Simulation summary

| Compound | System | Functional | Remark | Result |
|---|---|---|---|---|
| gaseous MoH3 | name: molybdenum trihydride | ωB97M-V//ωB97X-D3(BJ) | - | Mo 4d share of the extra electron's orbital in the relaxed anion 59 %; H 1s share of the extra electron's orbital in the relaxed anion 25 %; Mo 5s share of the extra electron's orbital in the relaxed anion 10 %; share of the extra electron's orbital in the relaxed anion that lies outside the free atoms' occupied shells 6 %; root-mean-square radius of the extra electron's orbital in the relaxed anion 1.8 Å |
| gaseous MoF2(NH2) | name: amidodifluoromolybdenum | ωB97M-V//ωB97X-D3(BJ) | a ground state's spin is unsure | Mo 4d share of the extra electron's orbital in the relaxed anion 54 %; Mo 5s share of the extra electron's orbital in the relaxed anion 43 %; root-mean-square radius of the extra electron's orbital in the relaxed anion 2.1 Å |
| gaseous Mo(OAc)3 | name: tris(acetato)molybdenum | ωB97M-V//ωB97X-D3(BJ) | - | Mo 4d share of the extra electron's orbital in the relaxed anion 75 %; O 2p share of the extra electron's orbital in the relaxed anion 14 %; Mo 5s share of the extra electron's orbital in the relaxed anion 6 %; root-mean-square radius of the extra electron's orbital in the relaxed anion 1.5 Å |
| gaseous MoCl4(OMe) | name: tetrachloro(methoxo)molybdenum | ωB97M-V//ωB97X-D3(BJ) | - | Mo 4d share of the extra electron's orbital in the relaxed anion 66 %; Cl 3p share of the extra electron's orbital in the relaxed anion 22 %; O 2p share of the extra electron's orbital in the relaxed anion 6 %; share of the extra electron's orbital in the relaxed anion that lies outside the free atoms' occupied shells 4 %; root-mean-square radius of the extra electron's orbital in the relaxed anion 1.6 Å |
| gaseous MoEtCl4 | name: tetrachloro(ethyl)molybdenum | ωB97M-V//ωB97X-D3(BJ) | - | Mo 4d share of the extra electron's orbital in the relaxed anion 68 %; Cl 3p share of the extra electron's orbital in the relaxed anion 28 %; root-mean-square radius of the extra electron's orbital in the relaxed anion 1.6 Å |
| gaseous Mo(EtCp)2H | name: bis(ethylcyclopentadienyl)hydridomolybdenum | ωB97M-V//ωB97X-D3(BJ) | - | Mo 4d share of the extra electron's orbital in the relaxed anion 77 %; C 2p share of the extra electron's orbital in the relaxed anion 14 %; Mo 5s share of the extra electron's orbital in the relaxed anion 5 %; root-mean-square radius of the extra electron's orbital in the relaxed anion 1.7 Å |
| gaseous MoCl4I | name: tetrachloroiodomolybdenum | ωB97M-V//ωB97X-D3(BJ) | - | Mo 4d share of the extra electron's orbital in the relaxed anion 60 %; Cl 3p share of the extra electron's orbital in the relaxed anion 21 %; I 5p share of the extra electron's orbital in the relaxed anion 16 %; root-mean-square radius of the extra electron's orbital in the relaxed anion 1.9 Å |